Relaxed structures from a DFT study of C on N's site next to a vacancy of N in Si2N2O (Cmc21)

They can include metastable forms and reference structures, such as a clean host or a free molecule. Learned potentials proposed many of the starting structures, and made any amorphous part.

A periodic cell (CN62O32Si64, charge -1, net moment 1 μB), relaxed in HSE06:
159
Lattice="-4.4433 -8.2584 -9.7141 4.4433 8.2584 -9.7141 13.33 2.7528 0" pbc="T T T"
N 1.937 -0.678 -17.756
N 6.409 2.091 -17.781
N 11.39 2.063 -17.746
O 8.892 1.135 -17.27
O 13.318 3.903 -17.231
Si 1.56 0.828 -17.002
Si 7.314 0.831 -17.039
Si 10.46 0.816 -17.01
Si 11.746 3.574 -16.988
N 6.926 0.69 -15.385
N 2.477 -2.055 -15.337
N 1.921 0.683 -15.327
N 10.825 0.658 -15.338
N 2.488 3.439 -15.325
N 6.381 3.414 -15.321
N 11.365 3.421 -15.316
O -0.033 -1.151 -14.763
O 8.889 -1.167 -14.821
O 4.421 1.599 -14.821
O 8.877 4.363 -14.822
Si 10.458 -0.852 -14.577
Si 1.547 -0.827 -14.566
Si 7.306 -0.82 -14.593
Si 2.85 1.924 -14.573
Si 6.006 1.889 -14.58
Si 11.714 1.907 -14.561
Si 7.299 4.658 -14.571
Si 10.449 4.675 -14.571
N 2.559 -3.397 -12.893
C 6.478 -3.229 -12.881
N 1.93 -0.678 -12.9
N 10.869 -0.711 -12.916
N 6.361 1.946 -12.892
N 2.449 2.078 -12.905
N 11.253 2.052 -12.904
N 6.938 4.762 -12.892
N 10.825 4.818 -12.902
N 15.318 7.602 -12.897
O 0.032 -4.344 -12.381
O 8.772 0.827 -12.395
O 4.458 3.828 -12.392
O 13.287 3.835 -12.395
O 8.88 6.616 -12.387
O 4.447 -1.371 -12.32
Si 11.707 3.547 -12.152
Si 10.457 6.329 -12.153
Si -1.54 -4.69 -12.145
Si 1.614 -4.641 -12.149
Si 2.915 -1.87 -12.135
Si 7.155 0.552 -12.15
Si 1.541 0.823 -12.147
Si 10.375 0.758 -12.149
Si 6.03 3.487 -12.142
Si 2.875 3.576 -12.148
Si 7.308 6.286 -12.146
Si 6.033 -1.747 -12.034
N -1.942 -4.828 -10.472
N 1.964 -4.806 -10.478
N 2.5 -2.062 -10.467
N 1.929 0.685 -10.474
N 10.799 0.667 -10.478
N 2.499 3.434 -10.476
N 6.389 3.411 -10.463
N 11.355 3.417 -10.482
N 6.928 6.166 -10.474
N 10.842 6.183 -10.489
N 11.386 8.952 -10.489
N 15.292 8.955 -10.469
N 6.971 -4.798 -10.432
N 6.966 0.688 -10.398
N 6.33 -2.017 -10.334
O 0.014 -6.632 -9.952
O -0.015 -1.154 -9.965
O 8.878 4.362 -9.964
O 13.338 7.124 -9.982
O 4.444 -3.915 -9.924
O 8.88 -1.184 -9.898
O 4.443 1.602 -9.935
O 4.453 7.111 -9.948
Si -1.561 -6.334 -9.71
Si 1.588 -6.315 -9.733
Si 2.881 -3.569 -9.709
Si 6.017 -3.571 -9.693
Si 1.56 -0.83 -9.716
Si 10.451 -0.841 -9.704
Si 2.868 1.922 -9.719
Si 6.023 1.913 -9.685
Si 11.736 1.912 -9.727
Si 7.302 4.663 -9.715
Si 10.453 4.676 -9.731
Si 6.024 7.423 -9.716
Si 11.762 7.438 -9.748
Si 14.911 7.441 -9.729
Si 16.213 10.205 -9.71
Si 7.313 -0.816 -9.636
N 11.377 2.078 -8.055
N 10.84 4.834 -8.074
N 11.368 7.595 -8.094
N 15.279 7.568 -8.053
N -1.956 -6.184 -8.04
N 2.487 -3.427 -8.037
N 6.371 -3.442 -8.003
N 1.939 -0.683 -8.042
N 6.959 -0.675 -7.964
N 10.848 -0.671 -8.036
N 2.488 2.066 -8.047
N 6.386 2.076 -8.007
N 6.924 4.825 -8.043
O 8.868 6.656 -7.586
O 0 -4.37 -7.521
O 4.436 -1.595 -7.49
O 8.895 1.16 -7.51
O 4.438 3.899 -7.517
O 13.326 3.899 -7.526
Si -1.574 -4.676 -7.28
Si 1.575 -4.681 -7.284
Si 2.861 -1.924 -7.277
Si 6.011 -1.926 -7.261
Si 1.566 0.825 -7.284
Si 7.325 0.844 -7.251
Si 10.469 0.841 -7.277
Si 2.866 3.571 -7.291
Si 6.012 3.588 -7.268
Si 11.744 3.592 -7.291
Si 7.306 6.337 -7.294
Si 10.447 6.351 -7.339
N 10.826 6.233 -5.697
N 2.467 -2.091 -5.609
N 6.394 -2.07 -5.59
N 1.967 0.668 -5.615
N 6.959 0.7 -5.581
N 10.848 0.7 -5.606
N 2.495 3.414 -5.621
N 6.394 3.459 -5.596
N 11.357 3.459 -5.636
O 8.897 4.407 -5.175
O -0.011 -1.113 -5.085
O 8.898 -1.135 -5.07
O 4.464 1.611 -5.101
Si 1.565 -0.833 -4.851
Si 2.888 1.913 -4.859
Si 7.347 4.705 -4.863
Si 7.321 -0.821 -4.847
Si 10.475 -0.806 -4.849
Si 6.031 1.947 -4.846
Si 11.742 1.98 -4.844
Si 10.477 4.759 -4.847
N 1.976 -0.71 -3.189
N 6.927 -0.673 -3.182
N 2.54 2.049 -3.179
N 6.418 2.099 -3.182
N 11.378 2.125 -3.172
O 8.902 1.128 -2.676
O 13.386 3.837 -2.62
Si 1.616 0.8 -2.421
Si 7.328 0.839 -2.439
Si 10.488 0.862 -2.431
Si 11.771 3.676 -2.414
N 1.999 0.66 -0.751

A periodic cell (CN62O32Si64, charge -2), relaxed in HSE06:
159
Lattice="-4.4433 -8.2584 -9.7141 4.4433 8.2584 -9.7141 13.33 2.7528 0" pbc="T T T"
N 1.943 -0.68 -17.757
N 6.416 2.116 -17.815
N 11.407 2.052 -17.737
O 8.906 1.142 -17.319
O 13.317 3.9 -17.224
Si 7.322 0.852 -17.081
Si 1.56 0.825 -17.002
Si 10.463 0.811 -17.013
Si 11.747 3.561 -16.972
N 6.928 0.743 -15.459
N 2.473 -2.053 -15.34
N 1.917 0.684 -15.326
N 10.837 0.662 -15.344
N 2.484 3.443 -15.325
N 6.36 3.431 -15.328
N 11.371 3.416 -15.3
O 8.906 -1.135 -14.93
O -0.033 -1.152 -14.758
O 4.415 1.605 -14.846
O 8.871 4.363 -14.828
Si 10.448 -0.85 -14.593
Si 1.546 -0.827 -14.566
Si 2.852 1.925 -14.576
Si 6.01 1.885 -14.598
Si 7.291 4.655 -14.575
Si 10.444 4.67 -14.569
Si 7.338 -0.705 -14.545
Si 11.713 1.901 -14.548
N 2.533 -3.397 -12.9
N 1.915 -0.679 -12.897
N 10.857 -0.718 -12.924
N 6.348 1.903 -12.91
N 11.248 2.042 -12.892
N 2.444 2.077 -12.908
N 6.937 4.744 -12.895
N 10.817 4.81 -12.899
N 15.33 7.604 -12.894
C 6.474 -3.199 -12.836
O 0.016 -4.358 -12.394
O 8.764 0.8 -12.353
O 4.468 3.813 -12.389
O 13.28 3.838 -12.382
O 8.873 6.608 -12.388
O 4.415 -1.403 -12.297
Si 7.121 0.382 -12.268
Si 1.598 -4.642 -12.162
Si 6.043 3.437 -12.151
Si 10.451 6.323 -12.155
Si -1.558 -4.693 -12.149
Si 2.894 -1.878 -12.13
Si 10.35 0.746 -12.14
Si 1.538 0.823 -12.145
Si 11.698 3.539 -12.144
Si 2.886 3.572 -12.148
Si 7.3 6.269 -12.15
Si 6.021 -1.712 -11.95
N -1.952 -4.828 -10.472
N 1.943 -4.8 -10.492
N 2.477 -2.071 -10.462
N 1.933 0.684 -10.472
N 10.8 0.66 -10.468
N 2.501 3.43 -10.477
N 6.398 3.401 -10.468
N 11.348 3.419 -10.471
N 6.926 6.16 -10.476
N 10.843 6.182 -10.494
N 11.381 8.954 -10.5
N 15.296 8.952 -10.465
N 6.962 -4.801 -10.412
N 6.996 0.685 -10.396
N 6.273 -2.034 -10.248
O 0.005 -6.636 -9.959
O -0.022 -1.144 -9.952
O 8.882 4.371 -9.953
O 13.338 7.127 -9.993
O 4.422 -3.956 -9.899
O 8.869 -1.219 -9.884
O 4.455 1.606 -9.934
O 4.455 7.106 -9.947
Si 1.579 -6.309 -9.751
Si 11.761 7.44 -9.757
Si -1.569 -6.334 -9.713
Si 2.865 -3.575 -9.708
Si 5.992 -3.591 -9.657
Si 1.556 -0.828 -9.712
Si 10.431 -0.845 -9.699
Si 2.884 1.918 -9.719
Si 6.056 1.885 -9.7
Si 11.725 1.912 -9.716
Si 7.3 4.653 -9.72
Si 10.455 4.685 -9.716
Si 6.027 7.417 -9.716
Si 14.913 7.437 -9.729
Si 16.216 10.203 -9.704
Si 7.296 -0.81 -9.64
N 10.849 4.854 -8.062
N 11.366 7.607 -8.114
N 15.285 7.561 -8.055
N -1.963 -6.183 -8.042
N 6.35 -3.47 -7.966
N 2.471 -3.417 -8.038
N 1.941 -0.679 -8.04
N 10.84 -0.667 -8.03
N 2.496 2.065 -8.047
N 6.384 2.072 -8.005
N 11.373 2.089 -8.041
N 6.929 4.825 -8.046
N 6.973 -0.687 -7.947
O 8.878 6.659 -7.576
O -0.01 -4.372 -7.534
O 4.436 -1.598 -7.479
O 8.895 1.169 -7.497
O 4.445 3.903 -7.512
O 13.329 3.9 -7.52
Si -1.582 -4.674 -7.282
Si 1.567 -4.677 -7.291
Si 2.861 -1.922 -7.274
Si 6.015 -1.932 -7.258
Si 1.568 0.83 -7.282
Si 7.325 0.839 -7.254
Si 10.467 0.848 -7.269
Si 2.874 3.569 -7.289
Si 6.02 3.583 -7.273
Si 11.742 3.609 -7.273
Si 7.317 6.336 -7.294
Si 10.466 6.376 -7.308
N 10.847 6.292 -5.67
N 2.464 -2.087 -5.606
N 6.393 -2.074 -5.582
N 1.971 0.669 -5.614
N 6.961 0.698 -5.579
N 10.848 0.712 -5.597
N 2.51 3.414 -5.618
N 6.411 3.458 -5.6
N 11.36 3.492 -5.615
O 8.914 4.447 -5.156
O -0.018 -1.099 -5.081
O 8.901 -1.131 -5.059
O 4.468 1.612 -5.096
Si 1.561 -0.831 -4.85
Si 2.89 1.914 -4.857
Si 6.038 1.949 -4.852
Si 7.357 4.711 -4.863
Si 7.32 -0.823 -4.848
Si 10.479 -0.798 -4.845
Si 11.734 2.005 -4.834
Si 10.5 4.827 -4.815
N 1.971 -0.719 -3.188
N 6.921 -0.677 -3.183
N 2.531 2.04 -3.179
N 6.419 2.098 -3.187
N 11.371 2.134 -3.162
O 8.903 1.116 -2.678
O 13.376 3.823 -2.604
Si 1.606 0.792 -2.42
Si 7.327 0.837 -2.446
Si 10.493 0.863 -2.428
Si 11.752 3.695 -2.398
N 1.997 0.655 -0.751

A periodic cell (CN62O32Si64, charge -1, net moment 1 μB), relaxed in DD-r2SCAN (31.1% exact exchange):
159
Lattice="-4.4162 -8.2106 -9.6588 4.4162 8.2106 -9.6588 13.2486 2.7369 0" pbc="T T T"
N 1.923 -0.675 -17.654
N 6.368 2.078 -17.679
N 11.329 2.051 -17.644
O 8.841 1.132 -17.178
O 13.24 3.885 -17.137
Si 1.552 0.826 -16.905
Si 7.273 0.828 -16.944
Si 10.399 0.814 -16.916
Si 11.678 3.556 -16.893
N 6.894 0.688 -15.297
N 10.756 0.657 -15.251
N 2.471 -2.039 -15.248
N 1.907 0.682 -15.238
N 2.483 3.421 -15.236
N 6.341 3.395 -15.232
N 11.304 3.404 -15.229
O 8.838 -1.163 -14.743
O -0.03 -1.145 -14.682
O 4.398 1.586 -14.737
O 8.825 4.337 -14.741
Si 1.54 -0.822 -14.483
Si 7.265 -0.821 -14.523
Si 10.396 -0.848 -14.496
Si 2.837 1.912 -14.489
Si 5.973 1.877 -14.496
Si 11.645 1.896 -14.48
Si 7.259 4.631 -14.488
Si 10.388 4.648 -14.489
N 2.553 -3.377 -12.818
C 6.436 -3.209 -12.807
N 1.917 -0.675 -12.825
N 10.8 -0.709 -12.842
N 6.322 1.934 -12.815
N 11.188 2.039 -12.831
N 2.441 2.065 -12.83
N 6.905 4.734 -12.817
N 10.757 4.789 -12.828
N 15.223 7.558 -12.822
O 0.036 -4.315 -12.315
O 4.424 -1.356 -12.253
O 8.718 0.821 -12.329
O 4.434 3.808 -12.326
O 13.208 3.814 -12.33
O 8.829 6.581 -12.32
Si -1.526 -4.661 -12.077
Si 1.607 -4.611 -12.08
Si 2.904 -1.857 -12.066
Si 7.113 0.556 -12.068
Si 1.534 0.819 -12.079
Si 10.312 0.754 -12.081
Si 5.995 3.469 -12.072
Si 11.639 3.527 -12.085
Si 2.862 3.558 -12.08
Si 7.268 6.252 -12.077
Si 10.395 6.294 -12.085
Si 6.002 -1.726 -11.97
N -1.922 -4.797 -10.411
N 1.951 -4.774 -10.417
N 6.937 -4.765 -10.372
N 2.494 -2.046 -10.406
N 1.915 0.684 -10.413
N 10.73 0.666 -10.418
N 2.493 3.418 -10.415
N 6.346 3.396 -10.401
N 11.294 3.4 -10.422
N 6.894 6.134 -10.413
N 10.774 6.15 -10.429
N 11.326 8.904 -10.429
N 15.197 8.907 -10.409
N 6.289 -1.998 -10.276
N 6.935 0.692 -10.329
O 0.017 -6.594 -9.899
O 4.421 -3.892 -9.87
O -0.012 -1.15 -9.914
O 4.419 1.591 -9.882
O 8.826 4.336 -9.913
O 4.428 7.07 -9.896
O 13.26 7.082 -9.931
O 8.828 -1.179 -9.845
Si -1.547 -6.297 -9.655
Si 1.581 -6.277 -9.678
Si 2.868 -3.548 -9.653
Si 1.553 -0.825 -9.662
Si 2.855 1.911 -9.664
Si 11.668 1.9 -9.673
Si 7.261 4.637 -9.659
Si 10.391 4.649 -9.679
Si 5.989 7.381 -9.661
Si 11.695 7.395 -9.694
Si 14.823 7.399 -9.675
Si 16.118 10.148 -9.657
Si 5.983 -3.546 -9.641
Si 7.272 -0.811 -9.578
Si 10.389 -0.836 -9.649
Si 5.988 1.904 -9.626
N -1.935 -6.149 -7.993
N 2.48 -3.408 -7.989
N 6.331 -3.421 -7.957
N 1.924 -0.68 -7.996
N 10.779 -0.669 -7.989
N 2.481 2.053 -8.001
N 6.344 2.064 -7.957
N 11.317 2.064 -8.009
N 6.891 4.797 -7.996
N 10.771 4.804 -8.03
N 11.308 7.549 -8.048
N 15.184 7.524 -8.007
N 6.925 -0.672 -7.915
O 0.004 -4.341 -7.481
O 8.844 1.158 -7.471
O 4.414 3.881 -7.478
O 13.248 3.88 -7.488
O 8.817 6.621 -7.55
O 4.412 -1.582 -7.45
Si 2.852 3.552 -7.251
Si 11.676 3.573 -7.252
Si 7.265 6.303 -7.253
Si 10.384 6.314 -7.303
Si 1.568 -4.652 -7.242
Si -1.56 -4.647 -7.239
Si 2.848 -1.911 -7.235
Si 5.977 -1.912 -7.219
Si 1.558 0.822 -7.243
Si 7.285 0.842 -7.209
Si 10.408 0.837 -7.237
Si 5.977 3.571 -7.225
N 10.758 6.196 -5.67
N 2.46 -2.077 -5.575
N 6.352 -2.054 -5.556
N 1.954 0.667 -5.583
N 10.78 0.698 -5.573
N 2.488 3.397 -5.588
N 6.352 3.443 -5.561
N 11.296 3.441 -5.604
N 6.926 0.7 -5.547
O 8.845 4.38 -5.152
O -0.008 -1.108 -5.06
O 4.44 1.601 -5.076
O 8.847 -1.13 -5.045
Si 1.558 -0.828 -4.824
Si 7.281 -0.816 -4.82
Si 10.414 -0.801 -4.822
Si 2.875 1.901 -4.832
Si 5.997 1.937 -4.818
Si 11.675 1.969 -4.817
Si 7.306 4.679 -4.836
Si 10.415 4.731 -4.822
N 1.963 -0.707 -3.17
N 6.893 -0.669 -3.162
N 2.534 2.037 -3.161
N 6.377 2.087 -3.162
N 11.316 2.112 -3.154
O 8.851 1.125 -2.666
O 13.308 3.817 -2.61
Si 1.609 0.797 -2.408
Si 7.287 0.836 -2.426
Si 10.426 0.86 -2.418
Si 11.703 3.657 -2.402
N 1.985 0.66 -0.746

A periodic cell (CN62O32Si64, charge -2), relaxed in DD-r2SCAN (31.1% exact exchange):
159
Lattice="-4.4162 -8.2106 -9.6588 4.4162 8.2106 -9.6588 13.2486 2.7369 0" pbc="T T T"
N 1.93 -0.676 -17.656
N 6.376 2.105 -17.715
N 11.349 2.04 -17.636
O 8.857 1.141 -17.229
O 13.24 3.882 -17.131
Si 7.284 0.851 -16.989
Si 1.553 0.823 -16.907
Si 10.403 0.809 -16.919
Si 11.681 3.543 -16.877
N 6.896 0.748 -15.375
N 2.466 -2.037 -15.253
N 10.768 0.662 -15.257
N 1.904 0.683 -15.239
N 2.478 3.427 -15.238
N 6.319 3.416 -15.242
N 11.31 3.4 -15.212
O 8.854 -1.128 -14.847
O 4.392 1.594 -14.767
O -0.03 -1.147 -14.678
O 8.821 4.337 -14.749
Si 1.538 -0.822 -14.484
Si 10.387 -0.844 -14.511
Si 7.297 -0.694 -14.471
Si 2.839 1.914 -14.494
Si 5.976 1.877 -14.517
Si 11.645 1.891 -14.467
Si 7.251 4.629 -14.493
Si 10.383 4.644 -14.487
N 10.79 -0.714 -12.851
N 2.527 -3.378 -12.828
C 6.428 -3.183 -12.761
N 1.901 -0.676 -12.824
N 6.308 1.893 -12.838
N 11.187 2.031 -12.819
N 2.439 2.065 -12.834
N 6.905 4.717 -12.821
N 10.75 4.783 -12.825
N 15.236 7.559 -12.82
O 0.02 -4.329 -12.329
O 8.713 0.799 -12.286
O 4.445 3.794 -12.324
O 13.202 3.819 -12.317
O 8.822 6.574 -12.323
O 4.39 -1.389 -12.232
Si 7.082 0.38 -12.203
Si -1.544 -4.663 -12.082
Si 1.592 -4.613 -12.095
Si 2.88 -1.865 -12.063
Si 10.289 0.745 -12.072
Si 1.531 0.82 -12.078
Si 6.011 3.419 -12.084
Si 11.631 3.522 -12.076
Si 2.874 3.554 -12.081
Si 7.26 6.236 -12.082
Si 10.39 6.289 -12.087
Si 5.984 -1.7 -11.881
N -1.931 -4.797 -10.413
N 1.93 -4.768 -10.434
N 6.93 -4.769 -10.351
N 2.471 -2.055 -10.403
N 1.921 0.684 -10.413
N 10.732 0.66 -10.408
N 2.496 3.414 -10.417
N 6.358 3.385 -10.409
N 11.288 3.403 -10.411
N 6.893 6.128 -10.417
N 10.776 6.151 -10.434
N 11.321 8.907 -10.441
N 15.201 8.904 -10.405
N 6.965 0.685 -10.334
N 6.231 -2.017 -10.187
O 0.009 -6.598 -9.908
O -0.018 -1.137 -9.9
O 4.433 1.595 -9.884
O 8.832 4.346 -9.9
O 4.432 7.065 -9.896
O 13.262 7.085 -9.942
O 4.399 -3.935 -9.845
O 8.818 -1.214 -9.834
Si -1.554 -6.296 -9.659
Si 1.572 -6.271 -9.699
Si 2.852 -3.554 -9.654
Si 1.549 -0.822 -9.658
Si 2.872 1.908 -9.666
Si 11.658 1.902 -9.662
Si 7.26 4.627 -9.666
Si 10.394 4.659 -9.662
Si 5.994 7.375 -9.663
Si 11.694 7.398 -9.703
Si 14.825 7.394 -9.676
Si 16.122 10.146 -9.65
Si 5.958 -3.569 -9.603
Si 7.256 -0.804 -9.587
Si 10.369 -0.84 -9.646
Si 6.023 1.875 -9.648
N 11.306 7.564 -8.068
N -1.942 -6.148 -7.997
N 2.464 -3.396 -7.992
N 1.928 -0.674 -7.994
N 10.771 -0.663 -7.984
N 2.491 2.052 -8.001
N 6.344 2.059 -7.96
N 11.313 2.077 -7.995
N 6.896 4.797 -8
N 10.782 4.826 -8.016
N 15.191 7.517 -8.009
N 6.31 -3.451 -7.92
N 6.94 -0.684 -7.901
O -0.007 -4.342 -7.497
O 8.845 1.168 -7.458
O 4.422 3.884 -7.473
O 13.252 3.882 -7.482
O 8.828 6.625 -7.537
O 4.414 -1.584 -7.441
Si 1.559 -4.646 -7.251
Si 7.277 6.302 -7.254
Si 10.405 6.343 -7.268
Si -1.569 -4.644 -7.242
Si 2.848 -1.907 -7.234
Si 5.982 -1.918 -7.218
Si 1.562 0.827 -7.242
Si 7.285 0.837 -7.215
Si 10.406 0.846 -7.229
Si 2.862 3.551 -7.25
Si 5.987 3.564 -7.234
Si 11.676 3.591 -7.233
N 2.458 -2.071 -5.574
N 6.353 -2.058 -5.55
N 1.959 0.669 -5.582
N 10.781 0.712 -5.565
N 2.502 3.398 -5.587
N 6.372 3.442 -5.569
N 11.3 3.475 -5.583
N 10.78 6.262 -5.637
N 6.928 0.697 -5.548
O -0.014 -1.092 -5.058
O 4.445 1.604 -5.072
O 8.864 4.423 -5.135
O 8.851 -1.124 -5.035
Si 1.554 -0.825 -4.825
Si 7.28 -0.818 -4.822
Si 10.419 -0.792 -4.819
Si 2.878 1.905 -4.831
Si 6.005 1.939 -4.827
Si 11.668 1.995 -4.808
Si 7.318 4.685 -4.838
Si 10.438 4.801 -4.789
N 1.958 -0.715 -3.169
N 6.888 -0.673 -3.165
N 2.524 2.029 -3.161
N 6.379 2.086 -3.169
N 11.312 2.12 -3.143
O 8.854 1.112 -2.668
O 13.299 3.804 -2.595
Si 1.6 0.79 -2.408
Si 7.287 0.834 -2.434
Si 10.432 0.86 -2.415
Si 11.685 3.674 -2.385
N 1.984 0.655 -0.747

A periodic cell (CN62O32Si64, charge -1, net moment 1 μB), relaxed in r2SCAN:
159
Lattice="-4.4423 -8.2515 -9.7119 4.4423 8.2515 -9.7119 13.327 2.7505 0" pbc="T T T"
N 6.397 2.087 -17.773
N 1.927 -0.681 -17.748
N 11.405 2.058 -17.737
O 8.893 1.156 -17.28
O 13.318 3.921 -17.24
Si 1.56 0.831 -16.997
Si 7.318 0.835 -17.035
Si 10.458 0.82 -17.006
Si 11.75 3.575 -16.983
N 6.941 0.696 -15.378
N 2.493 -2.048 -15.329
N 1.911 0.687 -15.319
N 10.811 0.663 -15.33
N 2.504 3.441 -15.318
N 6.369 3.418 -15.314
N 11.379 3.423 -15.308
O -0.03 -1.169 -14.772
O 8.888 -1.185 -14.826
O 4.423 1.579 -14.831
O 8.878 4.341 -14.831
Si 10.455 -0.853 -14.573
Si 1.547 -0.828 -14.562
Si 7.308 -0.82 -14.587
Si 2.856 1.92 -14.569
Si 6.005 1.888 -14.577
Si 11.716 1.904 -14.557
Si 7.304 4.653 -14.567
Si 10.448 4.67 -14.567
N 2.574 -3.397 -12.886
C 6.458 -3.235 -12.871
N 1.919 -0.681 -12.892
N 10.858 -0.714 -12.908
N 6.351 1.946 -12.887
N 11.265 2.049 -12.897
N 2.465 2.074 -12.898
N 6.953 4.757 -12.886
N 10.813 4.812 -12.895
N 15.305 7.593 -12.89
O 0.036 -4.32 -12.39
O 8.772 0.846 -12.404
O 4.461 3.848 -12.401
O 13.288 3.853 -12.406
O 8.881 6.633 -12.396
O 4.448 -1.347 -12.33
Si -1.532 -4.683 -12.141
Si 1.615 -4.633 -12.146
Si 2.921 -1.865 -12.132
Si 7.157 0.557 -12.148
Si 1.542 0.825 -12.144
Si 10.375 0.76 -12.145
Si 6.029 3.49 -12.139
Si 11.711 3.548 -12.148
Si 2.88 3.577 -12.145
Si 7.313 6.286 -12.142
Si 10.455 6.328 -12.149
Si 6.031 -1.742 -12.033
N -1.926 -4.819 -10.465
N 1.955 -4.797 -10.471
N 2.517 -2.055 -10.46
N 1.92 0.689 -10.468
N 10.788 0.671 -10.471
N 2.515 3.436 -10.469
N 6.378 3.413 -10.456
N 11.37 3.42 -10.474
N 6.943 6.166 -10.467
N 10.83 6.183 -10.482
N 11.4 8.95 -10.482
N 15.279 8.953 -10.462
N 6.987 -4.788 -10.425
N 6.981 0.693 -10.392
N 6.317 -2.01 -10.328
O 0.017 -6.645 -9.963
O -0.01 -1.172 -9.975
O 8.88 4.34 -9.974
O 4.455 7.086 -9.96
O 13.338 7.1 -9.993
O 4.448 -3.932 -9.933
O 8.88 -1.201 -9.912
O 4.446 1.582 -9.947
Si -1.555 -6.33 -9.707
Si 1.588 -6.31 -9.73
Si 2.887 -3.568 -9.706
Si 6.016 -3.569 -9.691
Si 1.561 -0.831 -9.714
Si 10.448 -0.842 -9.702
Si 2.874 1.919 -9.716
Si 6.023 1.909 -9.683
Si 11.74 1.909 -9.724
Si 7.307 4.658 -9.712
Si 10.452 4.671 -9.728
Si 6.023 7.416 -9.714
Si 11.766 7.431 -9.744
Si 14.908 7.434 -9.726
Si 16.216 10.195 -9.707
Si 7.316 -0.817 -9.634
N 10.828 4.828 -8.068
N 11.382 7.586 -8.087
N -1.939 -6.182 -8.034
N 2.502 -3.426 -8.031
N 6.361 -3.441 -7.997
N 1.93 -0.685 -8.037
N 6.975 -0.678 -7.958
N 10.833 -0.674 -8.03
N 2.504 2.062 -8.041
N 6.375 2.071 -8.002
N 11.391 2.073 -8.049
N 6.939 4.818 -8.037
N 15.266 7.559 -8.047
O 8.87 6.671 -7.597
O 0.003 -4.344 -7.533
O 4.44 -1.572 -7.5
O 8.896 1.181 -7.521
O 4.441 3.917 -7.528
O 13.327 3.917 -7.538
Si -1.568 -4.668 -7.278
Si 1.575 -4.672 -7.282
Si 2.868 -1.918 -7.274
Si 6.012 -1.92 -7.259
Si 1.566 0.828 -7.282
Si 10.467 0.843 -7.275
Si 2.871 3.572 -7.289
Si 6.011 3.589 -7.266
Si 11.748 3.593 -7.289
Si 7.311 6.335 -7.292
Si 10.445 6.35 -7.336
Si 7.33 0.846 -7.249
N 10.813 6.233 -5.69
N 2.484 -2.084 -5.603
N 6.383 -2.063 -5.584
N 1.957 0.673 -5.61
N 6.974 0.704 -5.576
N 10.836 0.704 -5.601
N 2.51 3.416 -5.615
N 6.383 3.461 -5.591
N 11.372 3.461 -5.63
O 8.898 4.383 -5.189
O 8.899 -1.152 -5.081
O -0.008 -1.132 -5.097
O 4.467 1.592 -5.113
Si 2.893 1.91 -4.857
Si 7.351 4.699 -4.863
Si 1.566 -0.833 -4.849
Si 7.325 -0.822 -4.845
Si 10.473 -0.807 -4.848
Si 6.031 1.945 -4.845
Si 11.746 1.977 -4.843
Si 10.473 4.753 -4.845
N 1.965 -0.712 -3.183
N 6.941 -0.674 -3.177
N 2.557 2.045 -3.175
N 6.408 2.095 -3.177
N 11.393 2.119 -3.167
O 8.904 1.149 -2.688
O 13.386 3.86 -2.635
Si 1.616 0.804 -2.421
Si 7.332 0.842 -2.438
Si 10.487 0.865 -2.43
Si 11.774 3.675 -2.413
N 1.987 0.665 -0.747
